Crystal  Case  Method  Remark  Result
InGaZnO₄ (amorphous, low density, 4.75 g/cm³)  O atom (bonded to 1 In, 1 Ga and 1 Zn at 1.86 to 2.13 Å), pristine, quenched model 5  HSE06 on r²SCAN geometries  such values missed their lab check; a learned potential made the glass  C_Q(¹⁷O) 5.38 MHz
an O vacancy in amorphous In-Ga-Zn oxide (In:Ga:Zn = 5:1:3)  mean over samples  HSE06  a learned potential made the glass; not checked against measurements; the RPA puts such levels lower in energy; some of its traps are shallow in r2SCAN, and may ionise in a larger cell  +2/0 transition level depth below the conduction band edge, from the global-minimum site of each charge state -0.49 eV
aqueous [PtCl3(OH)(H2O)2]  octahedral, singlet  ωB97M-V/SMD//B3LYP-D4 with no outer waters  -  Pt–Cl Wiberg bond index (min) 0.47; largest Wiberg index of any bond between platinum and chlorine 0.64; Pt–OH Wiberg bond index 0.64; platinum–water Wiberg bond order (WBO) 0.27
self-trapped holes (a peroxide at charge +2) in amorphous Ga-Zn oxide (Ga:Zn = 1:1)  on atoms within a few Å of an O site at the top of the valence band, originally bonded to Zn at 1.90 Å, Zn at 1.91 Å, Zn at 1.93 Å  DD-PBE0  a learned potential made the glass; not checked against measurements, and a related check on crystals missed; one site in one model  Ec − ε(2+/0) 2.76 eV; ε(2+/0) − Ev 1.47 eV
Zn-covered Cu(111) surface (atomic Zn adlayer)  cell cross-section 0.9 nm^2  rev-vdW-DF2  not checked against measurements  E_ads per adsorbate at 1.1 nm⁻² (average, negative = bound) -1.10 eV; E_ads per adsorbate at 17.7 nm⁻² (average, negative = bound) -1.44 eV
OH-containing amorphous SiO₂ (OH/Si molar ratio 1/6, cell composition Si₃₆O₇₅H₆)  one NH3 molecule, at one supercell's bottleneck, ringed by 10 Si and 10 O atoms and centred 2.21 Å from the nearest atom of the empty host, with a closest H–O contact of 2.02 Å  transition-state theory on r²SCAN+rVV10  not checked against measurements; the glass is a bond-switching model; may hold only below about 10^-1 Pa; a lower path may be missing; uncertain by an order of magnitude or more; a real film may be far more permeable  log₁₀ gas permeability in mol·m/(m²·s·Pa), that cell, dilute limit, 25 °C -22.9
I abstraction from adsorbed cyclo[C(CH₂CH₃)(SiI₂)CHCHCHCH] giving adsorbed cyclo[C(CH₂CH₃)(SiI)CHCHCHCH] and adsorbed I on Ni-terminated δ-Ni₂Si(100) (b < a < c setting)  -  rev-vdW-DF2  not checked against measurements  ΔEr (each adsorbed species calculated separately) -0.63 eV
a-Al₂O₃/a-InGaZn₄O₇ stack  mean line of the regular In atoms inside the amorphous InGaZn4O7 in a stack  HSE06 ΔSCF  one small model of the interface  offset of the In 3d binding energy, referenced to the amorphous InGaZn₄O₇ VBM, from the vacuum-referenced value for InCl₃ vapor -10.81 eV